[r2SCAN+D3(BJ)-ATM] CaAuO2 (C2/m), on the lattice of SrAuO2: theoretical VBM–CBM gap = 1.88 eV
[r2SCAN meta-GGA] RbCsSb2F8 (#5): total (electronic + ionic) dielectric constant = 6.6
[DFT-LDA] Na2SiS3 (#36), on the lattice of Ag2SiS3: theoretical lowest direct bandgap = 2.987 eV
[GGA-PBEsol] SnInAlSrO6 (#146) (remark: without LO-TO splitting): highest Γ-point phonon frequency = 662 cm^-1